DFT results

Compound	Symmetry	Case	Theory	Remark	Result	lab value
C₆H₁₆Cu₂N₂O₁₂	P1̄	P = 0.5 GPa	r2SCAN+rVV10	-	calculated smallest valence-to-conduction band gap at the same k-point 0.497 eV	-
BaPbHf₂O₆	Pmm2	-	SevenNet-l3i5 (machine-learned potential)	-	ΔHf -3.0 eV per atom	-
ZrMo₂	Fd3̄m	keeping the ZrCo₂ lattice	MACE-MPA-0 (machine-learned potential)	-	longitudinal acoustic velocity (polycrystalline average) 7.084 km s⁻¹; transverse acoustic velocity vT in polycrystalline form 3.041 km s⁻¹; θD^el 425.6 K	unstrained ZrMo2 (C15 Laves, Fd-3m): longitudinal speed of sound 5733 m/s (polycrystal, 0.7% porosity, sample contains 5% Mo, pulse-echo ultrasound), transverse speed of sound 2762 m/s (polycrystal, sample with 5% Mo, 0.7% porosity, ultrasonic pulse-echo)
Yb₄Sb₂O	I4/mmm	keeping the Yb₄As₂O lattice	PBE0	4f levels left out	calculated smallest valence-to-conduction band gap at the same k-point 1.818 eV; median photon energy of the optical transitions 5.110 eV	-
MgHf₄N₅	I4/m	-	r²SCAN	-	mean density of states in a window of roughly ±0.2 eV centred on EF 0.199 states/eV per atom	-
Ga₂Al₂B₃As₇	R3m	biaxial ε∥ = +1.5%, (0001) plane	PET-OMAD-S (machine-learned potential)	-	strain energy 4.390 meV/atom; mean biaxial stress (tension positive) 2.506 GPa	-
ScB₄N₅	Imm2	-	GFN1-xTB (tight binding)	doubtful: it relaxed to a cell whose proportions differ from the given one's by over 8%	V/N 7 Å^3/atom	-
MnB	Cmcm	-1.6% biaxial strain in the (010) plane	DFT-LDA	doubtful: the pseudopotential, basis or grid may have caused an error	maximum site-projected spin moment 1.806 Bohr magnetons	-
TiRu5Al4	P4/mmm	-	PET-OMat-S (machine-learned potential)	without LO-TO splitting	highest Γ-point phonon frequency 328 cm^-1	-
KSnP	P6₃mc	-	GGA-PBEsol	-	elastic stiffness constant C13 15.98 GPa; elastic stiffness constant C33 47.18 GPa; elastic stiffness constant C44 17.12 GPa; ν_VRH 0.236; longitudinal acoustic velocity (polycrystalline average) 4.003 km s⁻¹; transverse acoustic velocity vT in polycrystalline form 2.352 km s⁻¹	-
HfLi4Zn	F-43m	-	GGA-PBEsol	-	ΔHf 0.2 eV per atom	-
CaMg₅InGa	C2/c	keeping the CaMg₅AlGa lattice	PET-MAD-S 1.6 (machine-learned potential)	-	G_Hill 21.95 GPa; Young's modulus (Voigt–Reuss–Hill average) 55.98 GPa; ν_VRH 0.275; longitudinal acoustic velocity (polycrystalline average) 4.830 km s⁻¹; transverse acoustic velocity vT in polycrystalline form 2.689 km s⁻¹; θD^el 310.5 K	-
PbCd₄Se₅	I4̄	-	PET-OMAD-S (machine-learned potential)	without LO-TO splitting	highest Γ-point phonon frequency 185 cm^-1	-
ZrMnPt2	I-4m2	spins parallel	r2SCAN-L	-	mean density of states in a window of roughly ±0.4 eV centred on EF 0.462 states/eV per atom; spin polarization near the Fermi level -43.38 %; maximum site-projected spin moment 3.684 Bohr magnetons	-
Y₂CBrCl	P1	-	DFT-LDA	-	calculated energy gap 0.8 eV	-
Ti2MoSe2Te4	P3m1	-	r2SCAN+rVV10	doubtful: it includes the strain energy of another functional's geometry	ΔHf -0.7 eV per atom	-